First-principles data

Calculations on a hafnium atom occupying a silicon lattice site (Hf(Si)) in α-Si₃N₄ (6c Wyckoff site, 4 N neighbors, mean distance 1.74 Å) with HSE (remark: spin-orbit coupling matters here, and is left out; less sure for a partly filled d or f shell; a charge may not be stable; the carriers may be the host's own; the host's gap may be too narrow) yield a (-1/-2) double acceptor level above the valence band of 5.49 eV, a (-1/-2) double acceptor level below the conduction band of 0.64 eV, a (-2/-3) triple acceptor level above the valence band of 5.56 eV, a (-2/-3) triple acceptor level below the conduction band of 0.57 eV, a (-3/-4) transition level above the valence band of 5.64 eV and a (-3/-4) transition level below the conduction band of 0.49 eV.

With HSE, we obtain for C adatom on freestanding monolayer 1T-SnS₂ (remark: the same atoms are lower as another defect; such values missed their lab check) a (+2/+1) double donor level above the valence band of 0.84 eV, a (+2/+1) double donor level below the conduction band of 1.68 eV, a defect level ε(+2/+1) with respect to the vacuum level of -6.60 eV, a (+1/0) donor level above the valence band of 1.47 eV, a (+1/0) donor level below the conduction band of 1.06 eV and a defect level ε(+1/0) with respect to the vacuum level of -5.98 eV.

With r2SCAN+rVV10, we obtain for Sb_Ge point defect in unsupported puckered 2D GeSe (remark: one charge is never the lowest in HSE06 (negative U); such values missed their lab check) a (+1/0) donor level above the valence band of 0.80 eV, a (+1/0) donor level below the conduction band of 0.81 eV, a defect level ε(+1/0) with respect to the vacuum level of -4.19 eV, a (0/-1) acceptor level above the valence band of 0.98 eV, a (0/-1) acceptor level below the conduction band of 0.62 eV and a defect level ε(0/-1) with respect to the vacuum level of -4.00 eV.

Calculations on a substitutional zinc impurity (Zn(Si)) in Si (ground-state configuration in each charge state) with r²SCAN yield a (-1/-2) double acceptor level above the valence band of 0.46 eV, a linear pressure coefficient of ε(-1/-2) − E_VBM of -3 meV/GPa and a pressure coefficient of E_C − ε(-1/-2) of -15 meV/GPa. In the lab, Si (Fd-3m) shows a defect level above the valence band of 0.31 eV (for Zn, double acceptor, 0/-).

With HSE, we obtain for interstitial C in 1T-HfS2 [P-3m1] (remark: a lower state may be missing; a charge may not be stable; this method missed its lab check) a (0/-1) acceptor level above the valence band of 0.93 eV, a (0/-1) acceptor level below the conduction band of 0.90 eV, a (-1/-2) double acceptor level above the valence band of 1.09 eV and a (-1/-2) double acceptor level below the conduction band of 0.74 eV.

With rev-vdW-DF2, we obtain for the intralayer S interstitial in freestanding monolayer 2H-WS₂ under 4% biaxial tensile strain (remark: the same atoms are lower as another defect; one charge is never the lowest in HSE06 (negative U); such values missed their lab check) a (0/-1) acceptor level above the valence band of 1.57 eV, a (0/-1) acceptor level below the conduction band of -0.56 eV and a defect level ε(0/-1) with respect to the vacuum level of -4.17 eV.

Calculations on a carbon atom occupying an yttrium lattice site (C(Y)) in rhombohedral YOF [R3̄m] with G₀W₀@r2SCAN + r2SCAN relaxation energies (remark: the host's gap may be too narrow; not converged with the cell's size; not checked against measurements) yield a (+1/-1) transition level above the valence band of 5.03 eV.

With r2SCAN+rVV10 + spin-orbit coupling, we obtain for interstitial Se inside the layer of free-standing monolayer GaSe (remark: such values missed their lab check) a (0/-1) acceptor level above the valence band of 2.62 eV, a (0/-1) acceptor level below the conduction band of -0.05 eV, a defect level ε(0/-1) with respect to the vacuum level of -3.44 eV, a (-1/-2) double acceptor level above the valence band of 2.78 eV, a (-1/-2) double acceptor level below the conduction band of -0.21 eV and a defect level ε(-1/-2) with respect to the vacuum level of -3.28 eV.

Calculations on a cobalt atom occupying a silicon lattice site (Co(Si)) in zinc blende SiC (ground-state configuration in each charge state) with r²SCAN (remark: not checked against measurements) yield a (+1/0) donor level above the valence band of 0.92 eV, a linear pressure coefficient of ε(+1/0) − E_VBM of 7 meV/GPa and a pressure coefficient of E_C − ε(+1/0) of -10 meV/GPa.

With HSE, we obtain for a lithium–hydrogen defect pair (Li(Al)–Hᵢ) in aluminum nitride (AlN) (ground-state configuration in each charge state) (remark: the spin is unsure; not checked against measurements) a (+1/0) donor level above the valence band of 0.52 eV, a linear pressure coefficient of ε(+1/0) − E_VBM of -5 meV/GPa and a pressure coefficient of E_C − ε(+1/0) of 49 meV/GPa.

With G₀W₀@r2SCAN + r2SCAN relaxation energies, we obtain for zinc at an interstitial site (Znᵢ) in α-quartz SiO₂ [P3₂21] (remark: a lower state may be missing; the host's gap may be too narrow; the carriers probably lie mostly on the host's atoms; not converged with the cell's size; not checked against measurements) a (0/-2) transition level above the valence band of 8.25 eV.

Calculations on Pt on Ga's site in InGaZnO4 [P2/m] (with its cations ordered, net spin 1 μB at charge 0 and 0 μB at charge -1) with r²SCAN (remark: this method missed its lab check) yield a (0/-1) acceptor level above the valence band of 1.61 eV and a (0/-1) acceptor level below the conduction band of 0.19 eV.

With DD-RSH-CAM, we obtain for a hafnium atom occupying a gallium lattice site (Hf(Ga)) in gallium arsenide (GaAs) (remark: spin-orbit coupling matters here, and is left out; less sure for a partly filled d or f shell; this method missed its lab check) a (+1/0) donor level above the valence band of 1.33 eV and a (+1/0) donor level below the conduction band of 0.24 eV.

With HSE, we obtain for a V atom substituting for W in a free-standing 2H-WSe₂ monolayer at +2% biaxial strain (remark: such values missed their lab check) a (0/-1) acceptor level above the valence band of 0.74 eV, a (0/-1) acceptor level below the conduction band of 1.05 eV and a defect level ε(0/-1) with respect to the vacuum level of -4.82 eV.

With DD-RSH-CAM, we obtain for a selenium atom occupying a nitrogen lattice site (Se(N)) in h-BN [P6₃/mmc] (remark: this method missed its lab check) a (+1/0) donor level above the valence band of 4.73 eV, a (+1/0) donor level below the conduction band of 2.00 eV, a (0/-1) acceptor level above the valence band of 5.20 eV and a (0/-1) acceptor level below the conduction band of 1.53 eV.

With DD-RSH-CAM, we obtain for interstitial Ru in wurtzite BeO [P63mc] (remark: a lower state may be missing; less sure for a partly filled d or f shell; the host's gap may be too wide; this method missed its lab check) a (0/-1) acceptor level above the valence band of 7.95 eV, a (0/-1) acceptor level below the conduction band of 3.72 eV, a (-1/-2) double acceptor level above the valence band of 8.55 eV, a (-1/-2) double acceptor level below the conduction band of 3.12 eV, a (-2/-4) transition level above the valence band of 9.82 eV and a (-2/-4) transition level below the conduction band of 1.85 eV.